Calculated properties

crystal, space group, method, α(633 nm) from DMFT [per μm], calculated paramagnetic bandgap E_g in the dynamical mean-field theory optics calculation [eV]
MgMnTe2, "P-4m2, #115", r²SCAN+DMFT at 600 K with no U on the anions, 0.0, 2.4